With r2SCAN, we obtain for Mn4S3Se in Cm (on the lattice of Cd4S3Se) a lowest optical phonon at the zone centre (negative if imaginary) of 66.21 cm⁻¹. Calculations on cubic antiperovskite Ca3GeO in Pm-3m, No. 221 (-0.75% [001] uniaxial strain) with BEEF-vdW yield a lowest optical phonon at the zone centre (negative if imaginary) of 84.55 cm⁻¹. Calculations on GeBi2Te4 in R-3m (+0.75% uniaxial strain along [1-100]) with r2SCAN+rVV10 yield a lowest optical phonon at the zone centre (negative if imaginary) of 18.13 cm⁻¹. With PET-OMat-S (machine-learned potential), we obtain for TaPt2Cu in Pmmm, No. 47 a lowest optical phonon at the zone centre (negative if imaginary) of 93.07 cm⁻¹. Calculations on YPSe4 in P-1 with r2SCAN+D3(BJ) yield a lowest optical phonon at the zone centre (negative if imaginary) of 55.94 cm⁻¹. Calculations on AgNaSn2I6 in R3, No. 146 with PBEsol yield a lowest optical phonon at the zone centre (negative if imaginary) of 29.70 cm⁻¹, a mean electronic relative permittivity of 7.136 and a long-wavelength refractive index (mean over directions) of 2.671. Calculations on CaRuCoAs2 in I-4m2, No. 119 with PBEsol yield a lowest optical phonon at the zone centre (negative if imaginary) of 132.4 cm⁻¹, a resistivity from phonons at 300 K (in the basal plane) of 67.09 μΩ cm, a resistivity from phonons at 300 K (along c) of 32.81 μΩ cm, an electron-phonon coupling constant λ of 0.783 and an electrons' mean free path at 300 K of 3.452 nm. Calculations on SrPb2Te3 in P-3m1 with rev-vdW-DF2 yield a lowest optical phonon at the zone centre (negative if imaginary) of 42.10 cm⁻¹. Calculations on Mg3CdS4 in P-43m, No. 215 (-2.25% [001] uniaxial strain) with PBEsol yield a lowest optical phonon at the zone centre (negative if imaginary) of 76.22 cm⁻¹, a mean lattice thermal conductivity at 300 K of 10.10 W/(m K), a lattice thermal conductivity across the c axis at 300 K of 10.17 W/(m K), a lattice thermal conductivity along the c axis at 300 K of 9.976 W/(m K) and a mean lattice thermal conductivity at 300 K with a single isotope of each element of 10.39 W/(m K). Calculations on Pb2HfGeN4 in Cm, No. 8 (lattice parameters set to Sn2HfGeN4 values) with r2SCAN yield a lowest optical phonon at the zone centre (negative if imaginary) of 65.20 cm⁻¹. Calculations on BaMgOS in P6_3mc, No. 186 (lattice parameters set to BaCdOS values) with PBEsol yield a lowest optical phonon at the zone centre (negative if imaginary) of 43.98 cm⁻¹, a mean electronic relative permittivity of 4.122, a long-wavelength refractive index (mean over directions) of 2.030 and a birefringence (extraordinary less ordinary index) of -0.097. Calculations on BaZrSb2O8 in P-3m1 (on the lattice of BaZrP2O8) with r2SCAN yield a lowest optical phonon at the zone centre (negative if imaginary) of -212.9 cm⁻¹.